Ga2AsSb (P1) by DFT-r2SCAN → a-axis lattice constant 4.179 angstrom, b lattice parameter 4.180 angstrom, c 27.41 angstrom
BaGe2 (Cmmm, orthorhombic) by DFT-PBEsol (remark: doubtful: the k-mesh, or the interpolation on it, may be too coarse) → a-axis lattice constant 4.543 angstrom, b lattice parameter 7.577 angstrom
wurtzite CdSe (P63mc) by DFT-r2SCAN → a-axis lattice constant 4.343 angstrom, c 7.084 angstrom; vs experiment: a = 4.3 Å (hexagonal, point group 6mm, single crystal)
HfTaTi2Se8 (Cm) by r2SCAN+D3(BJ) → a-axis lattice constant 13.78 angstrom, b lattice parameter 3.580 angstrom, c 12.41 angstrom
cubic perovskite SrSiO3, Nb atom occupying a Si lattice site (NbSi), 12.5% Nb doping by DFT-r2SCAN → a-axis lattice constant 3.714 angstrom, mean distance between the dopant and its 6 nearest neighbours 2.010 angstrom, volume change per atom 4.679 %
K2CuNiF6 (I4/mmm, tetragonal), Ca atom occupying a K lattice site (CaK), 1 in every 6 substituted by DFT-PBEsol → a-axis lattice constant 5.662 angstrom, c 8.002 angstrom, mean distance between the dopant and its 12 nearest neighbours 2.726 angstrom, volume change per atom 0.958 %
HgAsP (P3m1, trigonal) by r2SCAN+D3(BJ) → a-axis lattice constant 3.410 angstrom, c 7.441 angstrom
Cu3Nb2O8 (P-1, triclinic), F atom occupying an O lattice site (FO) (site 4 of 4), 1 in every 16 substituted by DFT-r2SCAN (remark: not the ground state) → a-axis lattice constant 5.239 angstrom, b lattice parameter 5.483 angstrom, c 6.003 angstrom, mean distance between the dopant and its 3 nearest neighbours 2.222 angstrom, volume change per atom 0.900 %
Ge5Si (P31m, trigonal), C atom occupying a Si lattice site (CSi), 1 in every 6 substituted by DFT-r2SCAN → a-axis lattice constant 6.813 angstrom, c 6.468 angstrom, mean distance between the dopant and its 4 nearest neighbours 2.071 angstrom, volume change per atom -2.767 %
MgMoFe4 (F-43m, cubic) by DFT-r2SCAN (remark: doubtful) → a-axis lattice constant 6.823 angstrom
BaMgPdAl (R3m, rhombohedral) by DFT-r2SCAN → a-axis lattice constant 4.514 angstrom, c 18.59 angstrom, density ρ 4.481 g cm⁻³, average nearest-neighbor distance ⟨dNN⟩ 2.853 angstrom, shortest interatomic distance 2.612 angstrom
Ti3TaCo8 (P-4m2, tetragonal), Fe atom occupying a Co lattice site (FeCo) (site 1 of 2), 6.25% Fe doping by DFT-PBEsol → a-axis lattice constant 4.652 angstrom, c 6.578 angstrom, mean distance between the dopant and its 6 nearest neighbours 2.311 angstrom, volume change per atom 0.142 %